Relaxed structures from a DFT study of the ligand transfer F* + BBr3 → Br* + BFBr2, which hands Br to a top Sc atom (originally bonded to 5 F) on ScF3(100) at its fivefold site

They can include metastable forms and reference structures, such as a clean host or a free molecule. Learned potentials proposed many of the starting structures, and made any amorphous part.

A slab (BBr3F90Sc30), relaxed in r2SCAN+rVV10 with the first 35 atoms held:
124
Lattice="12.7155 0 0 0 12.7155 0 0 0 27.5" pbc="T T F"
F 8.837 1.39 6.002
F 1.21 3.934 6.002
F 6.298 6.477 6
F 11.379 9.02 6.001
F 3.749 11.561 6.002
Sc 8.912 1.263 7.825
Sc 1.282 3.806 7.824
Sc 6.368 6.349 7.822
Sc 11.455 8.892 7.823
Sc 3.825 11.435 7.824
F 10.866 0.598 7.906
F 0.639 1.844 7.917
F 3.237 3.141 7.907
F 5.725 4.387 7.915
F 8.323 5.684 7.906
F 10.812 6.931 7.918
F 0.694 8.227 7.902
F 3.183 9.474 7.919
F 5.78 10.771 7.904
F 8.268 12.017 7.918
F 4.487 0.663 8.087
F 6.963 1.904 8.101
F 9.573 3.205 8.089
F 12.049 4.447 8.099
F 1.943 5.748 8.091
F 4.419 6.989 8.096
F 7.029 8.292 8.088
F 9.506 9.533 8.1
F 12.117 10.835 8.087
F 1.877 12.076 8.102
Sc 0.005 0.001 8.293
Sc 5.091 2.544 8.293
Sc 10.177 5.087 8.293
Sc 2.548 7.63 8.292
Sc 7.634 10.173 8.293
F 8.93 1.149 10.015
F 1.301 3.713 9.968
F 6.437 6.238 9.961
F 11.553 8.768 9.972
F 3.919 11.361 10.015
F 12.668 0.116 10.208
F 5.064 2.634 10.204
F 10.1 5.229 10.21
F 2.436 7.743 10.207
F 7.507 10.409 10.188
Sc 1.266 3.807 11.925
Sc 6.36 6.358 11.912
F 6.946 8.295 11.885
Sc 11.453 8.891 11.922
F 9.521 9.497 11.852
Sc 8.911 1.265 11.992
F 9.483 3.204 11.999
F 12.053 4.408 12.023
F 1.854 5.74 12.03
F 4.428 6.934 11.976
F 12.056 10.811 12.016
Sc 3.826 11.434 11.993
F 1.9 12.039 12.012
F 4.431 0.647 12.11
F 6.975 1.849 12.118
F 3.183 3.223 12.076
F 5.795 4.448 12.137
F 3.237 9.507 12.137
F 10.831 0.658 12.156
F 0.677 1.893 12.195
F 8.275 5.792 12.223
F 10.853 6.984 12.208
Sc 7.644 10.161 12.182
Sc 5.083 2.553 12.259
Sc 10.167 5.08 12.277
Sc 2.547 7.622 12.27
F 0.639 8.305 12.266
F 5.757 10.834 12.29
F 8.319 12.047 12.281
Sc 0.012 12.704 12.279
F 8.987 1.396 14.041
F 1.249 3.898 13.995
F 6.28 6.563 13.989
F 11.24 9.059 13.991
F 3.682 11.443 14.044
F 7.852 9.736 14.125
F 4.964 2.729 14.184
F 10.223 4.966 14.234
F 2.666 7.555 14.222
F 0.046 12.59 14.234
F 5.783 10.738 15.766
F 8.291 11.988 15.753
F 4.44 0.661 15.906
F 6.982 1.916 15.884
Sc 1.259 3.824 15.917
Sc 6.347 6.378 15.904
Sc 11.438 8.894 15.896
Sc 8.857 1.231 15.999
F 0.596 8.284 16.016
Sc 3.871 11.47 16.005
F 0.64 1.941 16.115
F 8.221 5.757 16.074
F 10.819 7.024 16.118
Sc 7.659 10.122 16.056
F 10.747 0.586 16.171
F 5.736 4.535 16.173
F 1.887 5.691 16.196
F 3.255 9.574 16.207
Sc 5.079 2.561 16.293
F 9.492 3.098 16.334
F 3.109 3.217 16.262
F 12.117 4.423 16.304
F 4.515 7.006 16.317
F 12.058 10.731 16.285
F 1.988 12.057 16.313
Sc 10.153 5.053 16.377
Sc 2.547 7.649 16.363
F 7.004 8.235 16.39
F 9.56 9.502 16.388
Sc 0.007 12.704 16.386
F 5.184 2.493 18.12
F 7.406 10.648 18.072
F 12.68 0.083 18.21
F 10.052 5.237 18.193
F 2.369 7.675 18.183
Br 7.985 0.654 18.665
Br 4.891 11.833 18.674
B 6.928 11.616 19.007
Br 7.224 11.032 20.835

A slab (BBr3F90Sc30), relaxed in r2SCAN+rVV10 with the first 35 atoms held:
124
Lattice="12.7155 0 0 0 12.7155 0 0 0 27.5" pbc="T T F"
F 8.837 1.39 6.002
F 1.21 3.934 6.002
F 6.298 6.477 6
F 11.379 9.02 6.001
F 3.749 11.561 6.002
Sc 8.912 1.263 7.825
Sc 1.282 3.806 7.824
Sc 6.368 6.349 7.822
Sc 11.455 8.892 7.823
Sc 3.825 11.435 7.824
F 10.866 0.598 7.906
F 0.639 1.844 7.917
F 3.237 3.141 7.907
F 5.725 4.387 7.915
F 8.323 5.684 7.906
F 10.812 6.931 7.918
F 0.694 8.227 7.902
F 3.183 9.474 7.919
F 5.78 10.771 7.904
F 8.268 12.017 7.918
F 4.487 0.663 8.087
F 6.963 1.904 8.101
F 9.573 3.205 8.089
F 12.049 4.447 8.099
F 1.943 5.748 8.091
F 4.419 6.989 8.096
F 7.029 8.292 8.088
F 9.506 9.533 8.1
F 12.117 10.835 8.087
F 1.877 12.076 8.102
Sc 0.005 0.001 8.293
Sc 5.091 2.544 8.293
Sc 10.177 5.087 8.293
Sc 2.548 7.63 8.292
Sc 7.634 10.173 8.293
F 8.99 1.218 10.015
F 1.28 3.718 10.017
F 6.376 6.271 9.973
F 11.514 8.811 9.963
F 3.91 11.316 9.968
F 12.617 0.152 10.202
F 5.042 2.672 10.206
F 10.156 5.111 10.202
F 2.503 7.758 10.211
F 7.552 10.259 10.21
Sc 6.353 6.353 11.929
Sc 11.446 8.903 11.916
Sc 3.821 11.44 11.921
F 1.9 12.049 11.91
F 4.44 0.645 12.003
Sc 8.91 1.262 11.994
F 6.989 1.894 12.019
Sc 1.283 3.811 11.996
F 1.862 5.749 12
F 8.272 5.745 12.033
F 10.867 6.975 12.037
F 9.518 9.484 12.031
F 12.028 10.822 11.993
F 3.196 3.205 12.145
F 4.439 6.963 12.086
F 6.958 8.275 12.058
F 8.311 12.057 12.122
F 0.672 1.898 12.242
F 9.522 3.2 12.178
F 5.753 4.448 12.196
F 12.056 4.416 12.175
Sc 10.169 5.099 12.212
F 0.644 8.321 12.187
F 3.216 9.53 12.202
F 5.728 10.835 12.209
F 10.83 0.672 12.251
Sc 5.094 2.537 12.276
Sc 2.537 7.629 12.278
Sc 7.63 10.171 12.28
Sc 0.015 12.707 12.253
F 8.752 1.257 14.04
F 6.455 6.4 14.012
F 11.358 8.867 14.001
F 3.727 11.584 13.985
F 1.359 3.947 14.052
F 5.09 2.461 14.233
F 10 5.445 14.171
F 2.549 7.515 14.231
F 7.691 10.142 14.239
F 0.185 12.41 14.167
F 10.821 0.614 15.815
F 0.642 1.882 15.834
F 9.521 3.264 15.805
F 12.029 4.528 15.829
Sc 6.357 6.369 15.931
Sc 11.431 8.897 15.922
Sc 3.806 11.442 15.902
Sc 8.949 1.307 16
Sc 1.223 3.785 16.01
F 5.754 4.493 16.126
Sc 10.15 5.128 16.112
F 3.188 9.556 16.07
F 7.065 1.929 16.245
F 3.106 3.166 16.243
F 4.499 6.957 16.221
F 0.565 8.224 16.158
F 6.993 8.222 16.22
F 9.575 9.498 16.238
F 12.066 10.72 16.236
F 5.676 10.81 16.156
F 4.453 0.573 16.271
F 1.854 5.662 16.325
F 1.967 12.036 16.309
F 8.315 12.146 16.265
Sc 0.005 12.699 16.267
Sc 5.088 2.536 16.386
F 8.235 5.743 16.399
F 10.791 7.027 16.401
Sc 2.53 7.605 16.372
Sc 7.633 10.202 16.39
F 12.602 0.103 18.09
F 10.411 4.573 18.12
F 5.114 2.64 18.21
F 2.568 7.779 18.192
F 7.609 10.16 18.217
Br 9.826 1.837 18.664
Br 0.211 3.358 18.678
B 10.896 3.581 19.029
Br 10.614 4.127 20.872

A slab (BBr3F90Sc30), relaxed in r2SCAN+rVV10 with the first 35 atoms held:
124
Lattice="12.7155 0 0 0 12.7155 0 0 0 27.5" pbc="T T F"
F 8.837 1.39 6.002
F 1.21 3.934 6.002
F 6.298 6.477 6
F 11.379 9.02 6.001
F 3.749 11.561 6.002
Sc 8.912 1.263 7.825
Sc 1.282 3.806 7.824
Sc 6.368 6.349 7.822
Sc 11.455 8.892 7.823
Sc 3.825 11.435 7.824
F 10.866 0.598 7.906
F 0.639 1.844 7.917
F 3.237 3.141 7.907
F 5.725 4.387 7.915
F 8.323 5.684 7.906
F 10.812 6.931 7.918
F 0.694 8.227 7.902
F 3.183 9.474 7.919
F 5.78 10.771 7.904
F 8.268 12.017 7.918
F 4.487 0.663 8.087
F 6.963 1.904 8.101
F 9.573 3.205 8.089
F 12.049 4.447 8.099
F 1.943 5.748 8.091
F 4.419 6.989 8.096
F 7.029 8.292 8.088
F 9.506 9.533 8.1
F 12.117 10.835 8.087
F 1.877 12.076 8.102
Sc 0.005 0.001 8.293
Sc 5.091 2.544 8.293
Sc 10.177 5.087 8.293
Sc 2.548 7.63 8.292
Sc 7.634 10.173 8.293
F 9.003 1.138 9.966
F 1.318 3.688 10.003
F 6.404 6.246 9.972
F 11.506 8.764 9.98
F 3.881 11.311 9.962
F 12.633 0.175 10.206
F 5.003 2.7 10.2
F 10.142 5.235 10.208
F 2.481 7.771 10.209
F 7.574 10.297 10.209
Sc 8.903 1.266 11.916
F 6.986 1.889 11.91
Sc 6.362 6.346 11.928
Sc 11.452 8.893 11.934
F 12.069 10.818 11.925
Sc 3.824 11.432 11.913
F 4.45 0.633 11.962
F 9.543 3.18 11.982
Sc 1.283 3.805 11.979
F 1.906 5.73 11.988
F 4.447 6.98 12.024
F 6.987 8.269 12.018
F 9.533 9.511 12.019
F 1.9 12.064 11.988
F 12.072 4.432 12.061
F 8.268 5.731 12.133
F 10.806 0.642 12.249
F 3.19 3.167 12.199
F 5.743 4.442 12.213
F 10.833 6.997 12.248
F 0.637 8.277 12.211
F 3.194 9.534 12.2
F 5.728 10.809 12.179
F 8.293 12.073 12.187
Sc -0.001 12.703 12.241
F 0.649 1.889 12.258
Sc 5.098 2.526 12.259
Sc 10.175 5.081 12.269
Sc 2.547 7.619 12.276
Sc 7.637 10.164 12.273
F 8.712 1.442 13.966
F 1.284 3.972 14.017
F 6.344 6.467 13.998
F 11.424 9.131 14.012
F 3.801 11.577 13.971
F 5.203 2.346 14.205
F 10.077 4.993 14.218
F 2.599 7.528 14.233
F 7.703 10.094 14.232
F 0.053 12.415 14.204
F 10.785 0.532 15.705
F 0.557 1.887 15.8
Sc 8.912 1.27 15.868
Sc 6.362 6.34 15.915
Sc 11.454 8.933 15.924
Sc 3.809 11.422 15.882
F 3.15 3.107 15.997
Sc 1.27 3.792 15.982
F 12.1 4.456 16.04
F 1.866 11.908 16.04
F 5.743 4.454 16.06
F 10.822 7.062 16.084
F 0.607 8.307 16.134
F 3.247 9.541 16.136
F 5.692 10.822 16.089
Sc 12.712 0.013 16.21
F 8.215 5.699 16.231
F 6.997 8.201 16.247
F 8.327 12.114 16.189
F 4.378 0.548 16.321
F 7.056 1.849 16.282
Sc 5.084 2.51 16.347
F 9.586 3.081 16.294
F 1.91 5.656 16.286
F 4.511 6.94 16.296
F 9.601 9.534 16.292
Sc 10.192 5.08 16.354
Sc 2.552 7.6 16.383
Sc 7.632 10.164 16.378
F 12.067 10.8 16.458
F 1.436 0.653 17.979
F 5.01 2.67 18.166
F 10.284 5.172 18.177
F 2.488 7.751 18.204
F 7.546 10.243 18.203
Br 11.503 0.823 18.633
Br 1.041 3.37 18.725
B 0.802 1.341 19.012
Br 1.357 0.814 20.79

A slab (BBr3F90Sc30), relaxed in r2SCAN+rVV10 with the first 35 atoms held:
124
Lattice="12.7155 0 0 0 12.7155 0 0 0 27.5" pbc="T T F"
F 8.837 1.39 6.002
F 1.21 3.934 6.002
F 6.298 6.477 6
F 11.379 9.02 6.001
F 3.749 11.561 6.002
Sc 8.912 1.263 7.825
Sc 1.282 3.806 7.824
Sc 6.368 6.349 7.822
Sc 11.455 8.892 7.823
Sc 3.825 11.435 7.824
F 10.866 0.598 7.906
F 0.639 1.844 7.917
F 3.237 3.141 7.907
F 5.725 4.387 7.915
F 8.323 5.684 7.906
F 10.812 6.931 7.918
F 0.694 8.227 7.902
F 3.183 9.474 7.919
F 5.78 10.771 7.904
F 8.268 12.017 7.918
F 4.487 0.663 8.087
F 6.963 1.904 8.101
F 9.573 3.205 8.089
F 12.049 4.447 8.099
F 1.943 5.748 8.091
F 4.419 6.989 8.096
F 7.029 8.292 8.088
F 9.506 9.533 8.1
F 12.117 10.835 8.087
F 1.877 12.076 8.102
Sc 0.005 0.001 8.293
Sc 5.091 2.544 8.293
Sc 10.177 5.087 8.293
Sc 2.548 7.63 8.292
Sc 7.634 10.173 8.293
F 8.993 1.157 9.986
F 1.385 3.682 9.979
F 6.451 6.265 10.009
F 11.479 8.786 10.015
F 3.889 11.335 9.969
F 12.594 0.173 10.199
F 4.958 2.655 10.206
F 10.065 5.324 10.187
F 2.49 7.733 10.21
F 7.569 10.281 10.201
F 6.972 1.87 11.921
F 9.534 3.2 11.907
Sc 1.293 3.804 11.929
F 12.089 4.439 11.864
Sc 3.799 11.442 11.923
F 1.879 12.063 11.853
Sc 8.904 1.272 11.96
Sc 6.373 6.346 11.987
F 4.45 6.974 12.026
Sc 11.449 8.894 11.992
F 12.046 10.83 12.006
F 4.415 0.644 12.057
F 5.759 4.429 12.141
F 1.907 5.718 12.052
F 6.989 8.268 12.073
F 9.52 9.497 12.094
F 5.701 10.838 12.14
F 8.318 12.075 12.15
F 10.826 0.669 12.246
F 0.661 1.902 12.212
Sc 10.196 5.074 12.179
F 0.648 8.272 12.167
F 3.194 9.534 12.189
Sc 7.618 10.182 12.249
Sc 0.004 12.71 12.226
Sc 5.104 2.532 12.269
F 3.185 3.194 12.266
F 8.298 5.727 12.274
F 10.845 6.975 12.274
Sc 2.555 7.624 12.281
F 8.715 1.504 13.998
F 1.114 3.916 14.013
F 6.255 6.363 14.043
F 3.601 11.568 14.004
F 10.455 4.715 14.12
F 11.506 9.043 14.05
F 5.231 2.456 14.224
F 2.585 7.55 14.241
F 7.506 10.276 14.172
F 0.388 12.482 14.172
F 10.893 0.634 15.125
F 8.361 5.673 15.782
F 10.867 6.917 15.768
Sc 9.077 1.217 15.929
Sc 1.328 3.797 15.916
F 6.965 8.291 15.937
F 9.501 9.536 15.936
Sc 3.693 11.501 15.927
Sc 6.43 6.379 16.002
Sc 11.377 8.867 16.008
Sc 12.555 0.014 16.104
F 3.188 3.177 16.083
Sc 10.241 5.035 16.055
F 8.348 12.109 16.055
F 4.383 0.62 16.209
F 0.639 1.907 16.159
F 5.839 4.474 16.197
F 0.566 8.255 16.205
F 3.108 9.616 16.164
F 5.568 10.876 16.159
F 7.18 1.855 16.31
F 9.629 3.148 16.267
F 1.906 5.651 16.253
F 4.532 6.971 16.285
Sc 7.569 10.214 16.275
F 12.029 10.785 16.282
Sc 5.217 2.523 16.36
F 12.157 4.412 16.393
Sc 2.552 7.632 16.384
F 1.809 12.116 16.457
Br 10.832 0.631 18.058
F 9.969 5.546 18.078
F 7.594 10.19 18.107
F 5.037 2.56 18.179
F 2.533 7.677 18.211
Br 7.427 6.724 18.681
Br 10.533 8.294 18.674
B 9.467 6.521 18.995
F 9.665 6.152 20.249

A slab (BBr3F90Sc30), relaxed in r2SCAN+rVV10 with the first 35 atoms held:
124
Lattice="12.7155 0 0 0 12.7155 0 0 0 27.5" pbc="T T F"
F 8.837 1.39 6.002
F 1.21 3.934 6.002
F 6.298 6.477 6
F 11.379 9.02 6.001
F 3.749 11.561 6.002
Sc 8.912 1.263 7.825
Sc 1.282 3.806 7.824
Sc 6.368 6.349 7.822
Sc 11.455 8.892 7.823
Sc 3.825 11.435 7.824
F 10.866 0.598 7.906
F 0.639 1.844 7.917
F 3.237 3.141 7.907
F 5.725 4.387 7.915
F 8.323 5.684 7.906
F 10.812 6.931 7.918
F 0.694 8.227 7.902
F 3.183 9.474 7.919
F 5.78 10.771 7.904
F 8.268 12.017 7.918
F 4.487 0.663 8.087
F 6.963 1.904 8.101
F 9.573 3.205 8.089
F 12.049 4.447 8.099
F 1.943 5.748 8.091
F 4.419 6.989 8.096
F 7.029 8.292 8.088
F 9.506 9.533 8.1
F 12.117 10.835 8.087
F 1.877 12.076 8.102
Sc 0.005 0.001 8.293
Sc 5.091 2.544 8.293
Sc 10.177 5.087 8.293
Sc 2.548 7.63 8.292
Sc 7.634 10.173 8.293
F 8.997 1.17 9.996
F 1.365 3.687 9.991
F 6.437 6.28 9.974
F 11.523 8.788 9.969
F 3.928 11.368 10.011
F 12.591 0.193 10.192
F 4.912 2.633 10.197
F 10.102 5.206 10.207
F 2.472 7.735 10.209
F 7.524 10.284 10.208
F 1.917 12.147 11.844
F 6.996 1.95 11.865
Sc 1.294 3.812 11.947
Sc 6.371 6.359 11.931
Sc 11.447 8.901 11.922
Sc 8.909 1.271 11.973
F 12.111 4.492 11.996
F 1.972 5.708 12.021
F 4.47 7.039 12.036
F 9.545 9.573 11.97
F 12.121 10.807 11.973
Sc 3.809 11.445 11.992
F 9.6 3.173 12.056
F 5.683 4.47 12.052
F 7.034 8.252 12.057
Sc 0.015 0 12.209
F 4.507 0.637 12.159
F 10.806 0.599 12.232
F 0.609 1.929 12.23
Sc 5.114 2.549 12.211
F 8.259 5.684 12.206
F 10.781 7.017 12.165
F 0.618 8.227 12.204
F 3.142 9.547 12.156
F 8.244 12.09 12.177
F 3.182 3.133 12.268
Sc 10.192 5.087 12.268
Sc 2.549 7.631 12.277
Sc 7.631 10.176 12.269
F 5.704 10.78 12.263
F 8.628 1.423 14.001
F 1.236 3.955 14.022
F 6.274 6.324 14.016
F 11.364 9.039 13.998
F 3.557 11.509 14.036
F 0.352 12.457 14.137
F 5.412 2.693 14.182
F 10.309 5.062 14.216
F 2.578 7.544 14.235
F 7.744 10.028 14.21
F 10.875 0.615 15.093
F 4.448 0.709 15.798
Sc 9.105 1.212 15.918
Sc 1.357 3.812 15.932
Sc 6.379 6.35 15.936
Sc 11.411 8.921 15.916
F 0.66 1.924 16.027
F 3.302 3.249 16.008
F 5.645 10.854 15.952
Sc 3.737 11.516 16.022
F 8.348 12.09 16.048
Sc 12.584 0.051 16.072
F 9.605 3.131 16.095
F 8.257 5.717 16.099
Sc 5.236 2.509 16.156
F 4.506 6.943 16.248
F 10.854 7.036 16.154
F 6.976 8.202 16.236
F 0.579 8.312 16.163
F 3.163 9.609 16.16
F 12.033 10.816 16.239
F 7.132 1.859 16.349
F 12.21 4.413 16.293
F 1.939 5.667 16.286
F 9.562 9.507 16.313
Sc 7.575 10.204 16.331
F 1.794 12.129 16.34
F 5.809 4.45 16.403
Sc 10.23 5.065 16.352
Sc 2.549 7.659 16.38
Br 10.865 0.692 18.024
F 4.763 2.074 18.147
F 7.44 10.302 18.149
F 2.519 1.655 18.156
F 10.114 5.108 18.175
F 2.521 7.699 18.205
Br 4.114 12.048 18.681
B 3.661 1.411 18.841
Br 3.657 1.927 20.724

A slab (BrF89Sc30), relaxed in r2SCAN+rVV10 with the first 35 atoms held:
120
Lattice="12.7155 0 0 0 12.7155 0 0 0 27.5" pbc="T T F"
F 8.837 1.39 6.002
F 1.21 3.934 6.002
F 6.298 6.477 6
F 11.379 9.02 6.001
F 3.749 11.561 6.002
Sc 8.912 1.263 7.825
Sc 1.282 3.806 7.824
Sc 6.368 6.349 7.822
Sc 11.455 8.892 7.823
Sc 3.825 11.435 7.824
F 10.866 0.598 7.906
F 0.639 1.844 7.917
F 3.237 3.141 7.907
F 5.725 4.387 7.915
F 8.323 5.684 7.906
F 10.812 6.931 7.918
F 0.694 8.227 7.902
F 3.183 9.474 7.919
F 5.78 10.771 7.904
F 8.268 12.017 7.918
F 4.487 0.663 8.087
F 6.963 1.904 8.101
F 9.573 3.205 8.089
F 12.049 4.447 8.099
F 1.943 5.748 8.091
F 4.419 6.989 8.096
F 7.029 8.292 8.088
F 9.506 9.533 8.1
F 12.117 10.835 8.087
F 1.877 12.076 8.102
Sc 0.005 0.001 8.293
Sc 5.091 2.544 8.293
Sc 10.177 5.087 8.293
Sc 2.548 7.63 8.292
Sc 7.634 10.173 8.293
F 8.996 1.159 9.994
F 1.354 3.694 9.98
F 6.42 6.233 9.974
F 11.523 8.805 9.973
F 3.928 11.318 9.976
F 12.593 0.158 10.199
F 4.98 2.682 10.206
F 10.106 5.205 10.206
F 2.474 7.756 10.21
F 7.531 10.312 10.206
F 1.896 12.067 11.829
F 6.985 1.896 11.907
Sc 1.294 3.806 11.934
Sc 6.37 6.349 11.929
Sc 11.444 8.893 11.927
Sc 3.812 11.442 11.927
F 4.446 0.638 12.031
Sc 8.908 1.262 11.97
F 9.56 3.179 12.041
F 12.094 4.44 12
F 1.912 5.725 12.029
F 4.446 6.98 12.018
F 6.985 8.269 11.972
F 9.526 9.52 11.99
F 12.073 10.815 12.032
F 10.827 0.632 12.234
F 0.658 1.902 12.201
F 3.193 3.18 12.224
F 5.743 4.449 12.203
F 8.275 5.726 12.199
F 10.831 6.993 12.153
F 0.635 8.277 12.203
F 3.194 9.539 12.197
F 8.289 12.061 12.194
Sc 0.017 12.709 12.222
Sc 5.112 2.533 12.268
Sc 10.19 5.078 12.268
Sc 2.549 7.628 12.274
Sc 7.623 10.165 12.266
F 5.707 10.821 12.259
F 8.674 1.418 13.991
F 1.229 3.902 14.008
F 6.318 6.498 13.996
F 11.353 9.002 14.003
F 3.572 11.608 14
F 5.22 2.417 14.224
F 10.302 5.062 14.216
F 2.585 7.551 14.233
F 7.666 9.988 14.213
F 0.428 12.497 14.16
F 10.906 0.596 15.099
Sc 9.088 1.201 15.914
Sc 1.345 3.803 15.919
Sc 6.384 6.364 15.911
Sc 11.412 8.9 15.919
Sc 3.71 11.492 15.916
F 5.597 10.834 16.038
F 8.369 12.053 15.983
Sc 12.576 0.039 16.087
F 9.646 3.108 16.094
F 3.208 3.15 16.115
F 5.798 4.475 16.126
F 8.262 5.728 16.102
F 0.58 8.29 16.144
F 0.67 1.903 16.151
F 10.856 7.024 16.173
F 3.132 9.61 16.154
F 12.065 10.794 16.221
F 4.419 0.588 16.269
F 7.182 1.818 16.315
F 12.204 4.415 16.29
F 1.948 5.656 16.259
F 4.511 6.975 16.258
F 6.986 8.211 16.31
F 9.565 9.5 16.313
Sc 7.582 10.195 16.34
Sc 5.226 2.5 16.364
Sc 10.219 5.05 16.356
Sc 2.547 7.634 16.374
F 1.83 12.107 16.447
Br 10.847 0.63 18.035
F 5.087 2.622 18.182
F 10.121 5.078 18.181
F 2.478 7.722 18.199
F 7.464 10.381 18.154
